Simulation summary

YbCl2 (P-3m1, No. 164) by HSE06+D3 -> theoretical least direct gap 3.24 eV, theoretical band gap with spin-orbit coupling 2.60 eV, density 4.98 g/cm³, energy above competing phases 56 meV/atom; vs measured: YbCl2 (Pbca): density 5.27 g/cm³
(213)-oriented CrIn2SnAs4 surface (I-42m, No. 121) by r²SCAN+rVV10 -> surface energy 0.8 J/m²
LiBeGaAs2 (P-4m2, No. 115) by DFT-r2SCAN -> bulk modulus 69 GPa
Ti2PSe2 (P-3m1), (0001) surface by DFT-r2SCAN -> surface energy 0.0 J/m²
SrCa3CdO5 (R3m, No. 160) by r²SCAN (on a learned potential's structures, which DFT didn't relax again where its forces were small, with any size correction from that potential's own relaxations) -> migration barrier for interstitial Cu along the easiest path 0.48 eV
(001)-oriented BiCo2SbS2 surface (P2_1, No. 4), treated as non-magnetic by r²SCAN+rVV10 -> ionization energy 4.6 eV
Li2CdSiSe4 (P-42_1m, No. 113) by DFT-HSE06 -> theoretical band gap 3.0 eV
(010)-oriented RhAs2 surface (P2_1/c, No. 14) by DFT-r2SCAN -> surface energy 1.3 J/m²